With r2SCAN, we obtain for YPd6Zn6 (Immm) a mean atoms-in-molecules (AIM) basin volume for Y of 14.5 Å³, a mean atoms-in-molecules (AIM) basin volume for Pd of 18.3 Å³ and a mean atoms-in-molecules (AIM) basin volume for Zn of 12.1 Å³.
With r2SCAN, we obtain for ScGa (I41/amd) an electric field gradient V_zz at Sc of -0.43 ×10²¹ V/m², an electric field gradient asymmetry η at the scandium nucleus of 0.12, a size of the Sc NMR quadrupolar coupling C_Q of 2.29 MHz, a highest Sc NQR frequency of 0.491 MHz, an electric field gradient V_zz at Ga of 2.36 ×10²¹ V/m² and an electric field gradient asymmetry η at the gallium nucleus of 0.88.
Calculations on Ba2PmUO6 (#225) with r2SCAN+U yield an atomic volume of 17.6 Å³/atom.
Calculations on CsSbS2 (P21/c) with r2SCAN + SOC yield a SOC-induced valence-band spin splitting of 0.00 meV, a valence-band spin-splitting coefficient α of 0.00 eV Å, a conduction band spin-splitting energy of 0.00 meV and a CB spin-splitting coefficient α of 0.00 eV Å.
Calculations on BaNiZrS3 (#63) with r2SCAN yield an elastic stiffness constant C44 of 28.9 GPa, an elastic stiffness constant C55 of 37.0 GPa and an elastic stiffness constant C66 of 50.9 GPa.
With r2SCAN+rVV10 shifted to the HSE06 gap, we obtain for TlPbO2Br (#11) a refractive index for 589 nm light polarised parallel to the b-axis of 2.47, an index of refraction at 589 nm along a principal axis tilted 38° from a of 2.63 and a principal index of refraction at λ = 589 nm with vibration direction 48° from c of 2.84.
With r2SCAN, we obtain for MgRh2Cu (#12) a resistivity × MFP, worst axis of 18.0 ×10⁻¹⁶ Ω m².
Calculations on TaFe4Cu (#216) with r2SCAN yield an electric field gradient V_zz at Ta of 0.00 ×10²¹ V/m², an electric field gradient V_zz at Fe of -6.91 ×10²¹ V/m², an electric field gradient asymmetry η at the iron nucleus of 0.00 and an electric field gradient V_zz at Cu of 0.00 ×10²¹ V/m².
With r2SCAN, we obtain for In3Ga (#63) a 5s orbital population per In atom (occupied states) of 1.3, a barycentre of the filled part of the In 5s band referenced to the Fermi energy of -4.50 eV, a 5p orbital population per In atom (occupied states) of 1.7, a barycentre of the filled part of the In 5p band referenced to the Fermi energy of -3.76 eV, a 4s orbital population per Ga atom (occupied states) of 1.3 and a barycentre of the filled part of the Ga 4s band referenced to the Fermi energy of -5.43 eV.
With r2SCAN, we obtain for the 193Ir Mössbauer spectrum of SrIrIn3 (Pnma) an iridium isomer shift referenced to metallic iridium of -0.32 mm/s.
Calculations on LaCo2PN (#63) with r2SCAN yield an interband ε_2 at 0.5 eV of 50, an interband ε_2 at 0.75 eV of 33, an interband ε_2 at 1 eV of 26, an interband ε_2 at 1.25 eV of 24, an interband ε_2 at 1.5 eV of 20 and an interband ε_2 at 2 eV of 12.
With r2SCAN, we obtain for K2SrSn4 (#15) an atomic volume of 34.2 Å³/atom.
Calculations on NiPdCuAl (I-4m2) with r2SCAN yield an atomic volume of 12.5 Å³/atom.
With r2SCAN+rVV10, we obtain for Rb2SnSbH (#11) a m* of holes at 4° from the c-axis of 0.27 m₀, a m_h* along b of 1.1 m₀ and a hole effective mass at 4° from the normal to the bc plane of 1.6 m₀.
Calculations on Ba4Zn (#221) with r2SCAN yield an interband ε_2 at 0.5 eV of 44, an interband ε_2 at 0.75 eV of 32, an interband ε_2 at 1 eV of 27, an interband ε_2 at 1.25 eV of 18, an interband ε_2 at 1.5 eV of 10 and an interband ε_2 at 2 eV of 7.1.
Calculations on V2FePt8 (C2/m) with r2SCAN yield an atomic volume of 14.7 Å³/atom.
With r2SCAN, we obtain for Ni4ZnSi (#12) a free-carrier plasma energy without interband screening of 5.35 eV, a minimum unscreened plasma energy over polarizations of 5.11 eV, a lowest plasmon frequency of 18.71 eV, a localized surface plasmon resonance quality factor −ε_1/ε_2 at 633 nm of 0.56, a solar absorptance of an opaque sample of 36 % and a T_lum (film thickness 10 nm) of 35 %.
With r2SCAN, we obtain for YbCdGe (#189) an abs. cross section per particle volume (small sphere in water, 400–700 nm) of 10 μm²/μm³ and an abs. cross section per particle volume (small sphere in water, 700–1350 nm) of 3.7 μm²/μm³.
Calculations on Na3PaHf2Se6 (#12) with r2SCAN yield a net magnetic moment μ of 0.00 μB/atom.
Calculations on Pt2RhSb (#65) with r2SCAN yield a 5p orbital population per Sb atom (occupied states) of 3.0 and a barycentre of the filled part of the Sb 5p band referenced to the Fermi energy of -5.64 eV.
With r2SCAN+U+rVV10, we obtain for Tl3MnCl7 (P4/mbm) a magnetization of 0.12 T.
Calculations on Rb2IrF6 (#164) with r2SCAN yield a ΔE_f of -2.44 eV/atom.
With r2SCAN, we obtain for La2Pd2Au (#65) an ε_1 at 633 nm of -0.78 and an imaginary part of the dielectric constant at a wavelength of 633 nm of 12.
Calculations on CaNi2Si2 (#139) with r2SCAN yield a bulk modulus of 114 GPa.
Calculations on CaCu3Ga2Ta2O12 (#201) with r2SCAN yield an E(VB) − E(VB−1) in the spin channel of the valence-band maximum of 0.00 eV.
Calculations on La5YTe6 (C2/m) with r2SCAN+rVV10 yield a 5p orbital population per Te atom (occupied states) of 4.4 and a barycentre of the filled part of the Te 5p band referenced to the Fermi energy of -4.12 eV.
Calculations on Ca3Pt2Si4 (C2/m) with r2SCAN yield an interband ε_2 at 0.5 eV of 41, an interband ε_2 at 0.75 eV of 30, an interband ε_2 at 1 eV of 23, an interband ε_2 at 1.25 eV of 20, an interband ε_2 at 1.5 eV of 17 and an interband ε_2 at 2 eV of 12.
Calculations on Rb3PaSe8 (#121) with r2SCAN+rVV10 yield an electron effective mass for density of states calculations of 12 m₀, an effective density of states in the conduction band at 300 K of 9.9e+20 cm⁻³, a gap to the next-higher conduction band of 0.00 eV, a hole effective mass m_h* of 1.3 m₀, a hole DOS effective mass of 1.9 m₀ and a N_v at 300 K of 6.8e+19 cm⁻³.
Calculations on TaCoP2 (Pnma) with r2SCAN yield a DOS at E_F of 0.43 per eV per atom.
Calculations on In8Sn (#139) with r2SCAN yield an interband ε_2 at 3 eV of 5.0 and an interband ε_2 at 5 eV of 1.0.
Calculations on SrLaIn2 (#47) with r2SCAN yield a calculated E_gap of 0.00 eV.
Calculations on clinometaborite (HBO2) with r2SCAN+rVV10 yield an average H Bader charge of 0.67 e, an average B Bader charge of 2.44 e and an average O Bader charge of -1.55 e.